DFT results

Substitutional Sn on the As site (site 1 of 2) in triclinic In₃Ga₃P₄As₂ (P1) (1 in 6) was studied in PBEsol, where its substitution energy E_sub equals 1.69 eV. Substitutional Si on the Ga site (site 4 of 7) in trigonal Ga₇AlN₆As₂ (P3m1) (1 in 21) was studied in MACE-MPA-0 (machine-learned potential), where its substitution energy E_sub equals 0.02 eV. Within rVV10, As substituting for Te in PdTe (R-3m) (1 in 14) is found to have a substitution energy E_sub of 0.44 eV. Substitutional Ni on the Zr site in monoclinic ZrO₂ (P2₁/c) (1 in 8) was studied in HSE06, where its substitution energy E_sub equals 10.69 eV. Substitutional Zn on the As site in triclinic Ag₂AlAsS₄ (P1) (1 in 4) was studied in PBEsol, where its substitution energy E_sub equals -1.34 eV. Substitutional Al on the Mg site (next to 2 Ag, 1 Au, 5 La and 4 Mg) in orthorhombic Mg₄La₂AuAg (Amm2) (1 in 16) was studied in r2SCAN, where its substitution energy E_sub equals -0.16 eV. Within PET-OMAD-S (machine-learned potential), substitutional As on the Nb site in A15 Nb₃Ge (1 in 24) is found to have a substitution energy E_sub of 0.14 eV. Within WC, substitutional Bi on the Ge site (site 2 of 2) in rhombohedral MgSnGe₂O₆ (R3) (1 in 8) (remark: doubtful: it includes the strain energy of another functional's geometry) is found to have a substitution energy E_sub of 2.14 eV. Within BEEF-vdW, substitutional Si on the Bi site in monoclinic Ba₂In₂Bi₂P (C2/m) (1 in 8) (remark: doubtful: it includes the strain energy of another functional's geometry) is found to have a substitution energy E_sub of 1.09 eV. Substitutional F on the O site (site 3 of 3) in monoclinic Sc₃NO₃ (P2₁/m) (1 in 12) was studied in HSE06 (remark: doubtful: it includes the strain energy of another functional's geometry), where its substitution energy E_sub equals 0.85 eV. Within r²SCAN+SOC, substitutional Pb on the In site (site 1 of 2) in trigonal InGaAlSb₃ (P3m1) (1 in 6) (remark: doubtful: it includes the strain energy of another functional's geometry) is found to have a substitution energy E_sub of 1.17 eV. Substitutional Nb on the Ta site in orthorhombic TaWS₄ (Pmmn) (1 in 4) was studied in r²SCAN+D3(BJ)-ATM, where its substitution energy E_sub equals -0.02 eV. Sn substituting for In in In2AlN2As (Imm2) (1 in 10) was studied in MACE-MPA-0 (machine-learned potential), where its substitution energy E_sub equals 0.45 eV. Substitutional In on the Al site in tetragonal Zn₃Al (I4/mmm) (1 in 8) was studied in MS0 (remark: doubtful: it includes the strain energy of another functional's geometry), where its substitution energy E_sub equals 0.54 eV. Substitutional Cu on the Ag site (next to 2 Ag and 10 Au) in orthorhombic Au₁₃Ag₃ (Amm2) (1 in 6) was studied in r²SCAN+SOC (remark: doubtful: it includes the strain energy of another functional's geometry), where its substitution energy E_sub equals 0.22 eV. Substitutional La on the Y site (8-fold site) in tetragonal Y₃Pd₂Ga (P4/mmm) (1 in 12) was studied in PBEsol, where its substitution energy E_sub equals 0.40 eV. Within HSE06, Ir substituting for Pt (4-fold site) in Y2Pt3CuGe4 (C222) (1 in 9) is found to have a substitution energy E_sub of 0.66 eV. Within MACE-MPA-0 (machine-learned potential), substitutional Se on the Te site (site 4 of 4) in hexagonal TaV₃Te₈ (P6̄m2) (1 in 24) (remark: doubtful: it includes the strain energy of another functional's geometry) is found to have a substitution energy E_sub of -0.61 eV. Substitutional F on the O site (site 1 of 2) in orthorhombic Na₅InO₄ (Pmmn) (1 in 16) was studied in HSE06 (remark: doubtful: it includes the strain energy of another functional's geometry), where its substitution energy E_sub equals -0.42 eV. Substitutional Fe on the Co site (next to 8 Co and 4 Nb) in tetragonal TaNbCo₅Ni (P4/mmm) (1 in 20) was studied in r²SCAN+rVV10 (remark: doubtful: it includes the strain energy of another functional's geometry), where its substitution energy E_sub equals -0.76 eV. Ta substituting for Zr in ZrCu2Sn (P63/mmc) (1 in 8) was studied in SevenNet-l3i5 (machine-learned potential), where its substitution energy E_sub equals 1.81 eV. Within PBEsol+D3(BJ), substitutional S on the Sb site in monoclinic Al₆P₅Sb (C2) (1 in 4) (remark: doubtful: it includes the strain energy of another functional's geometry) is found to have a substitution energy E_sub of -1.62 eV. Substitutional Cd on the Al site (next to 4 Sb) in monoclinic In₄Al₃As₂Sb₅ (Cm) (1 in 9) was studied in r²SCAN+SOC (remark: doubtful: it includes the strain energy of another functional's geometry), where its substitution energy E_sub equals 0.70 eV. Substitutional O on the N site (site 2 of 3) in rhombohedral Sc₄In₃N₇ (R3) (1 in 14) was studied in PBEsol, where its substitution energy E_sub equals -2.07 eV. Au substituting for Si in Hf3Si2 (P4/mbm) (1 in 12) was studied in vdW-DF-cx (remark: doubtful: it includes the strain energy of another functional's geometry), where its substitution energy E_sub equals 1.50 eV. Substitutional Ge on the Bi site in rhombohedral CsLi₂BiBr₆ (R3̄) (1 in 4) was studied in PBEsol, where its substitution energy E_sub equals 1.31 eV. Within PBEsol, Ti substituting for Sc in Ra2ScSbO6 (Fm-3m) (1 in 4) is found to have a substitution energy E_sub of 2.30 eV. Within HSE06, substitutional P on the O site (site 1 of 2) in hexagonal BaTiO₃ (P6₃/mmc) (1 in 18) is found to have a substitution energy E_sub of 7.06 eV. Within HSE06, Br substituting for O in rock-salt CaO (Fm-3m) (1 in 16) (remark: doubtful: it includes the strain energy of another functional's geometry) is found to have a substitution energy E_sub of 6.33 eV. Substitutional Cd on the W site (6-fold site) in monoclinic W₅Si₃ (C2/c) (1 in 20) was studied in r²SCAN+SOC (remark: doubtful: it includes the strain energy of another functional's geometry), where its substitution energy E_sub equals 3.09 eV. Within r2SCAN, substitutional Pb on the Al site in trigonal AgAlS₂ (P3m1) (1 in 9) is found to have a substitution energy E_sub of 3.31 eV. Within r²SCAN+D3(BJ)-ATM, substitutional As on the Te site (next to 2 Ba and 2 La) in orthorhombic BaLa₂Te₄ (Cmcm) (1 in 16) (remark: doubtful: it includes the strain energy of another functional's geometry) is found to have a substitution energy E_sub of 2.06 eV.